When the formation of the GeCl₂I⁺/Cl⁻ ion pair in electron collisions with free GeCl₃I molecules is calculated with ωB97M-V//ωB97X-D3(BJ) (remark: not checked against measurements), the thermodynamic threshold (T = 0 K) is 8.23 eV.
When F-atom loss on electron ionization of gaseous SeF₄ (products: SeF₃⁺ + F + 2 e⁻) is calculated with PBE0-D3(BJ)//ωB97X-D3(BJ) (remark: not checked against measurements), the thermodynamic threshold (T = 0 K) is 12.61 eV.
When the gas-phase dissociative electron attachment e⁻ + SiH2(SiMe3) → SiH(SiMe3)⁻ + H is calculated with ωB97M-V//ωB97X-D3(BJ) (remark: not checked against measurements), the thermodynamic threshold (T = 0 K) is 1.65 eV.
When the gas-phase dissociative electron attachment e⁻ + Mn(MeCp)(CO)2 → Mn(MeCp)(CO)⁻ + CO is calculated with ωB97M-V//ωB97X-D3(BJ) (remark: not checked against measurements; a ground state's spin is unsure; spin-contaminated), the thermodynamic threshold (T = 0 K) is 0.49 eV.
When the gas-phase ion-pair formation e⁻ + ZnMe(NEtMe) → Zn(NEtMe)⁺ + CH3⁻ + e⁻ is calculated with r²SCAN-D4//ωB97X-D3(BJ) (remark: not checked against measurements), the thermodynamic threshold (T = 0 K) is 10.23 eV.
We ran ωB97M-V//ωB97X-D3(BJ) on the gas-phase dissociative ionization e⁻ + NiHBr → NiBr + H⁺ + 2 e⁻ (remark: not checked against measurements) and found that its thermodynamic threshold (T = 0 K) is 15.71 eV.
We ran B2GP-PLYP-D3(BJ)//ωB97X-D3(BJ) on the gas-phase dissociative electron attachment e⁻ + Fe(allyl)2 → Fe(allyl) + allyl⁻ (remark: not checked against measurements; a ground state's spin is unsure) and found that its thermodynamic threshold (T = 0 K) is 2.98 eV.
We ran B2GP-PLYP-D3(BJ)//ωB97X-D3(BJ) on the gas-phase dissociative ionization e⁻ + BCl(NH2)2 → B(NH2)2⁺ + Cl + 2 e⁻ (remark: not checked against measurements) and found that its thermodynamic threshold (T = 0 K) is 11.01 eV.